First-principles data

| crystal | space group | system | method | remark | result |
|---|---|---|---|---|---|
| clean W(110) compared with amorphous SiO2 with an OH density of 4.1 nm⁻² | - | initial uptake of HfCl4 after the inhibitor 1-hexyne (100 Pa; a layer with a one-molecule gap in each cell wherever it stays), precursor pressure at the surface 10 Pa | transition-state theory on r2SCAN+rVV10 (no better than guessing on published processes) | this method missed its lab check on sticking probabilities; first steps on ideal surfaces, not a film's selectivity; one patch of a glass that a learned potential made; the limits are for a further step that takes 1 s or no time; the slab has a lower form; this approach missed its lab check on selectivity; uptake on W(110) is rough | lower limit of log10 r_uptake(W(110)) − log10 r_uptake(SiO2) at 250 °C -14.6; lower limit of log10 r_uptake(W(110)) − log10 r_uptake(SiO2) at 350 °C -15.1; upper bound on log10 of the uptake-rate ratio, W(110) to SiO2, at 250 °C -13.3; upper bound on log10 of the uptake-rate ratio, W(110) to SiO2, at 350 °C -11.8 |
| amorphous In-Zn oxide (In:Zn = 1:3) | - | Zn atom (bonded to 4 O; to 5 O without the defect; 3.48 Å from the defect) at an O vacancy (charge +2; the missing O was bonded to 2 In and 2 Zn; nearest metals In at 1.6 Å, Zn at 2.8 Å, In at 2.8 Å, Zn at 3.2 Å and Zn at 3.2 Å) | r2SCAN | such values missed their lab check; a learned potential made the glass; includes a lasting rearrangement of the glass | C_Q(⁶⁷Zn) -14.7 MHz; electric-field-gradient (EFG) asymmetry η 0.53 |
| bulk crystalline ZnF2 | P42/mnm | etch reaction ZnF2(s) + NH3(g) → ZnF2(NH3)(g) | ωB97M-V//r2SCAN+rVV10 | only r2SCAN+rVV10 has a lab check's verdict | energy of the overall reaction per atom removed 1.79 eV |
| GaAs | No. 216 | ordered alloy with magnesium at a site fraction x = 1/8 on the gallium sublattice, neutral Ga7MgAs8 supercell, space group F-43m, uniaxial tension along [111], all other stress components relaxed | r2SCAN | - | lateral strain ε_lat parallel to [1-10] at 14.4% axial extension -2.3 %; lateral strain ε_lat parallel to [1-10] at 15% axial extension -2.3 %; lateral strain ε_lat parallel to [1-10] at 15.6% axial extension -2.4 %; lateral strain ε_lat parallel to [1-10] at 16.2% axial extension -2.4 %; lateral strain ε_lat parallel to [1-10] at 17.5% axial extension -2.4 % |
| CsCl-type RuAl Σ3 (112)[1-10] symmetric tilt boundary with Ag replacing Al | - | solute coverage of 4.59 nm⁻² | r2SCAN | a lower, rearranged form isn't counted; the solute changed the boundary's structure | d_min(Ag-Ru) 2.60 angstrom; d_min(Ag-Al) 2.60 angstrom; net atomic charge of the Ag solute from Bader analysis -0.54 e; additional expansion perpendicular to the boundary plane vs. the clean boundary 0.05 angstrom |
| CH3CH(CH3)C(CH3)CH3(ads) on Ru(10-11) | - | - | rev-vdW-DF2 | - | net atoms-in-molecules (AIM) charge of the adsorbate -0.12 e; change in work function due to adsorption of one adsorbate per 0.93 nm² -1.16 eV; top harmonic vibrational frequency of the adsorbed species 3025 cm-1 |
| SrPdIn2 | Cmcm | r2SCAN structure, axes a < c < b | r2SCAN with spin–orbit coupling | - | ⟨v_F⟩ 7.07 ×10⁵ m/s |
| β-Si3N4(0001) with no adsorbed species | - | band of the C-H stretch of CH3 bonded to C (mixed with the C-H stretch of CH2 bonded to C and N; the 2nd highest in wavenumber of 3 such; one mode per cell) at the reacting site after the step Hf(NEtMe)4 → Hf(NEtMe)3* + NEtMe*, cell covering 1.5 square nanometres | r2SCAN+rVV10 | such values missed their lab check in r2SCAN+rVV10; the product may have lower forms | harmonic frequency 3030 cm-1; Morse-corrected vibrational frequency 2901 cm-1 |
| 2H-WS2 | No. 194 | H interstitial, 2H polytype, at the measured lattice, charge +1, D3h symmetry, local vibrational mode: the 3rd highest of 3, mostly of atoms other than the defect's H, in a phonon gap | RPBE | its lab check passed, but had no case like this | harmonic vibrational frequency 199 cm-1 |
| CHNH* → CH* + NH* on Si-terminated TaSi2(10-12) | - | - | harmonic transition-state theory on rev-vdW-DF2 | this method missed its lab check on barriers; the surface itself rearranges | log10 of the site-normalized backward rate constant in s⁻¹ at unit coverages, 300 °C -2.6 |
| dissociation of an isolated CFClI molecule into CFCl and I⁻ upon capture of a free electron | - | - | PBE0-D3(BJ)//ωB97X-D3(BJ) | not checked against measurements | thermodynamic threshold (T = 0 K) -1.44 eV |
| a-InGaZnO (In:Ga:Zn = 2:1:1) | - | In atom (bonded to 6 O; 3.12 Å from the defect) at interstitial H (charge -1; as a hydroxyl; nearest metals In at 2.8 Å, In at 2.8 Å, In at 2.9 Å, In at 3.0 Å and In at 3.1 Å) | HSE06 on r2SCAN geometries | such values missed their lab check, which had only other elements; a learned potential made the glass; it may ionize in a larger cell; metals trap two of the electrons, and in HSE06 such forms are almost never as stable as charge +1; includes a lasting rearrangement of the glass | nuclear quadrupole interaction constant C_Q(¹¹⁵In) 362 MHz |
| Y,Si-codoped m-HfO2 (P21/c), 6.25% Y and 3.12% Si per cation site, compensating V_O on 1.56% of O sites | - | zero external stress, random alloy modelled by one Hf29Y2SiO63 SQS | HSE06 | not checked against measurements | calculated bandgap energy (counting any defect levels) 5.7 eV |
| Al-decorated Σ9 (114)[1-10] symmetric tilt grain boundary in bcc Mo | - | Mo-site substitution, solute areal density 2.37 nm⁻² | LAK + Landauer transport | the same calculation in r2SCAN missed its lab check on pure metals' clean boundaries; may not be converged | Δγ_GB (specific resistance change from the clean GB) -0.026 fΩ m²; AR 0.932 fΩ m²; mean electron reflection probability 52.5 %; G/A (Landauer) 0.5628 ×10¹⁵ S/m² |
| CaMgSi2O6 in the amorphous state | - | reaction Si-O + H2O → Si-OH + H-O of one molecule with one Si-O bond, one representative site: d(Si–O) = 1.59 Å, attacked Si neighbors 4 O, leaving O neighbors 1 Si + 2 Ca, ∠Si–O–X = 129°, 130° from this bond | r2SCAN+rVV10 | barely checked against measurements; a learned potential made the glass; other bonds change too; probably about 0.2 eV too low, to judge by coupled cluster on molecules; the search is unsure in glasses with a metal; the highest of 2 saddles; the attacked bond doesn't fully break; a higher saddle may lie on the way | E(TS) − E(free molecule) − E(empty glass) 0.86 eV |
| RuF2(H2O)4⁺ (aq) | - | S = 1/2 state in an octahedral environment | ωB97M-V/SMD//B3LYP-D4 with no outer waters | - | Ru partial atomic charge (IAO) 1.47 e; average F ligand charge (IAO) -0.65 e; mean IAO partial charge on the H₂O ligands 0.20 e; intrinsic atomic orbital (IAO) charge of the most positive hydrogen 0.449 e; net spin population (α − β) on Ru 0.89 |
| amorphous InGaZnO4 of low density (4.75 g/cm³) | - | In atom (bonded to 6 O; 2.48 Å from the defect) at interstitial H (charge +1; as a hydroxyl; nearest metals Zn at 2.4 Å, In at 2.5 Å, Zn at 2.6 Å, Ga at 3.3 Å and Ga at 3.7 Å) | HSE06 on r2SCAN geometries | such values missed their lab check, which had only other elements; a learned potential made the glass | nuclear quadrupole interaction constant C_Q(¹¹⁵In) 272 MHz |
| gaseous VO(OH) | - | name: hydroxooxovanadium | ωB97X-D3(BJ) | - | shortest centre–ligand V–O bond distance 1.591 angstrom; longest center-to-ligand V–O distance 1.844 angstrom; ∠O–V–O 156 degrees |
| subsurface interstitial O under the Al/Ir-terminated IrAl(110) surface | - | the most weakly bound atom of an adsorbed layer of 9.8 O atoms/nm² (5 per cell), with the others left on the surface, most stable site 2.15 to 4.3 Å deep | BEEF-vdW on rescaled rev-vdW-DF2 geometries | the same calculation in rev-vdW-DF2 missed its lab check on pure metals; a whole plane shifted sideways, so it may depend on the slab's size; metastable, as a structure with a displaced host atom lies lower | energy referenced to oxygen adsorbed on the surface 3.52 eV |
| clean (110) facet of W | - | reaction C6H6N* + NH3 → aniline + NH2* at a full inhibitor layer of aniline (bound by aniline → C6H6N* + ½ H2; 2.0 per nm²), cell footprint 1.48 nm² | r2SCAN+rVV10 | the reference surface relaxed to a lower form | H–N separation at the saddle point for the bond that forms 1.22 angstrom; d_TS(N–H) of the bond cleaved in the reaction 1.32 angstrom; shorter of the two scissile nitrogen–tungsten bond distances at the transition state 2.20 angstrom; longer of the two scissile N–W bond lengths in the TS geometry 3.45 angstrom; smallest of the 11 scissile carbon–tungsten bond distances at the transition state 2.18 angstrom; longest carbon–tungsten distance in the transition state among the 11 such bonds broken in the reaction 3.45 angstrom |
| F_O in amorphous In-Ga-Zn-O (In:Ga:Zn = 5:1:3) | - | O site with bond lengths of 1.91, 1.98 Å (O–Zn) and 2.16, 2.23 Å (O–In) before defect formation, ε_F at the CBM, μ = ½E(F2) and ½E(O2) | DD-PBE0 | a learned potential made the glass; not checked against measurements; one site in one model | defect formation energy E^f[X^q] for q = +1 -0.32 eV; defect formation energy E^f[X^q] for q = -1 2.24 eV |
| H-elimination step cyclo[CH2CH2CH2CH2CH]* → cyclo[CH2CH2CH2CHCH]* + H* on an Ni(111) slab | - | - | optB88-vdW//rev-vdW-DF2 | the same calculation in rev-vdW-DF2 missed its lab check | activation barrier relative to the adsorbed reactant 0.15 eV |
| amorphous SiO2 with 4.1 OH per nm² | - | loss peak (mostly the bend of OH bonded to Si) in the infrared difference spectrum (after less before, reacting groups only, field normal to the surface, 20 cm-1 line width) of the step O-H* + Si(nPr)(OMe)3 → O-Si(nPr)(OMe)2* + MeOH, 1.5 nm² cell | r2SCAN+rVV10 | such values missed their lab check in r2SCAN+rVV10; one small patch, and a learned potential made the glass; the product may have lower forms | harmonic frequency 1126 cm-1 |
| wurtzite AlN with Zn on 8.33% of the cation sites and Zr on 8.33% of the cation sites | - | (0001) film at -3% biaxial strain, one quasi-random Al40Zn4Zr4N48 cell | LDA | not checked against measurements | unit-cell parameter a 3.052 angstrom; unit-cell parameter c 5.085 angstrom |